Simulation summary

RhPd2Sn4 (R-3m, no. 166) | DFT (r2SCAN) | bulk elastic modulus 110 GPa
ScTiBe2Ge2 (P-3m1, no. 164) | DFT (r2SCAN) | bulk elastic modulus 115 GPa
CeTiN2 (C2/m, no. 12) | DFT (r2SCAN) | bulk elastic modulus 197 GPa
Fe3Co4Ga (R-3m, no. 166) | DFT (r2SCAN) | bulk elastic modulus 210 GPa
CsInAs4 (C2, no. 5) | r2SCAN+rVV10 | bulk elastic modulus 21 GPa
Ba3TiO5 (P4/ncc, no. 130) | r2SCAN+U | bulk elastic modulus 56 GPa
La3Cu3Bi2Sb2 (I213) | DFT (r2SCAN) | bulk elastic modulus 70 GPa
Sn4S5 (I4/m, no. 87) | DFT (r2SCAN) | bulk elastic modulus 50 GPa
BaCo2Sb2O8 (R-3, no. 148) | r2SCAN+U | bulk elastic modulus 52 GPa
ScIr(BO3)2 (R-3, no. 148) | DFT (r2SCAN) | bulk elastic modulus 204 GPa
TcRuSi (I4mm, no. 107) | DFT (PBEsol) | bulk elastic modulus 296 GPa
CaInF3 (R3m, no. 160) | DFT (r2SCAN) | bulk elastic modulus 38 GPa
BiZnO3 (R3) | DFT (r2SCAN) | bulk elastic modulus 131 GPa
GaAl3Se6 (P1) | DFT (r2SCAN) | bulk elastic modulus 34 GPa
Pd4CuH2 (C2/m, no. 12) | DFT (r2SCAN) | bulk elastic modulus 163 GPa
NiTiGe2O7 (P1) | r2SCAN+U | bulk elastic modulus 112 GPa
YZnGa2 (Cmcm, no. 63) | DFT (r2SCAN) | bulk elastic modulus 85 GPa
Ge2Si4As (P-3m1) | r2SCAN+D4 | bulk elastic modulus 57 GPa
Ho2Rh3Ge (R-3m) | DFT (r2SCAN) | bulk elastic modulus 153 GPa
Si6As8Se3 (P31m, no. 157) | r2SCAN+D4 | bulk elastic modulus 26 GPa
RaHfTe3 (Pnma) | r2SCAN+rVV10 | bulk elastic modulus 50 GPa
Cu8ZnCoTa6O24 (R3) | r2SCAN+U | bulk elastic modulus 185 GPa
YTh3C2As2 (R-3m, no. 166) | DFT (PBEsol) | bulk elastic modulus 122 GPa
Sr3AgHBrF3 (Pmmn, no. 59) | DFT (r2SCAN) | bulk elastic modulus 43 GPa